DFT results

We ran ωB97X-D3(BJ) on the reactant complex of the gas-phase protolysis Rh(acac)(cod) + CH3OH → Rh(CH3O)(cod) + Hacac (singlet; Hacac: acetylacetone (enol), acac: acetylacetonate, cod: 1,5-cyclooctadiene) and found that its entropy at 298 K and 1 bar relative to the separated reactants is -146.6 J/(mol K) and its total Hirshfeld charge on the first reactant's atoms is 0.07 e. When the reaction Si-H* + HfCp2Me2 → Si-Hf(C5H5)2Me* + CH4 (HfCp2Me2 = bis(cyclopentadienyl)dimethylhafnium) on Si(100)-(2×1) with two H per dimer, one on each dimer atom (cell footprint 1.18 nm², gas pressure set to 10 Pa) is calculated with transition-state theory on optB88-vdW//r²SCAN+rVV10 (remark: r2SCAN+rVV10 missed its lab check on sticking probabilities), the Arrhenius activation energy of the reaction from the adsorbed state (250 °C) is 0.98 eV, the log10 of the rate constant of the reaction from the adsorbed state in s⁻¹ (250 °C) is 1.9, the log10 of the reverse rate constant in s⁻¹ (250 °C) is -5.9 and the log10 of the reaction probability per collision (250 °C) is -9.7. When the Nb_Si defect in 4H-SiC (quasi-cubic Si site, spin moment 1 μB in charge state 0 and 2 μB in charge state -1) is calculated with r²SCAN (remark: such values missed their lab check), the emission width at 0 K (hole capture at charge -1) is 0.33 eV. When the F_O defect in α-quartz SiO2 (spin-polarized, total moment 1 μB at charge state 0 and 0 μB at charge state -1, not the lowest-energy structure but a metastable one at charge state -1) is calculated with r²SCAN + one-dimensional multiphonon theory with HSE06 coupling (remark: one charge is never the lowest (negative U); near or past the s-wave limit, so it only shows fast capture; such values missed their lab check badly, and real capture can be far faster), the direct multiphonon capture cross-section at 300 K (electron capture at charge 0) is 9.3e-14 cm². When Al on Hf's site in monoclinic HfO2 in P21/c (net spin 1 μB at charge 0 and 0 μB at charge -1) is calculated with HSE (remark: the same atoms are lower as another defect; the host also self-traps holes; such energies were too low in their lab check), the vertical photoionization energy (hole release from charge 0) is 2.28 eV. We ran detailed balance with unit sticking on r²SCAN+rVV10//rev-vdW-DF2 on cyclo[CH2CH2CH2CH2CH2]* on Rh(211) (remark: the same calculation in rev-vdW-DF2 missed its lab check on binding energies; the slab's lower magnetic state isn't used) and found that its log10 of the desorption rate constant in s⁻¹ (200 °C) is 6.8, its log10 of the desorption rate constant in s⁻¹ (300 °C) is 8.4 and its log10 of the desorption rate constant in s⁻¹ (400 °C) is 9.5. When the H_O defect in wurtzite BeO is calculated with r²SCAN, the distance from the H atom to its nearest neighbour, Be (charge -1) is 1.36 Å and the displacement of the H atom from the lattice site (charge -1) is 1.69 Å. We ran DD-PBE0 on HSE06 geometries on As on Ga's site in zinc-blende GaAs in F-43m (charge +1, spin 1/2, about Td symmetry, nucleus: As with 4 Ga at 2.45 to 2.46 Å, 3.94 Å from the atom with the most spin, mean of 12 alike) and found that its quadrupole coupling eQVzz/h of ⁷⁵As is 9.37 MHz and its net spin on the atom (in its Voronoi cell) is 0.010 electrons.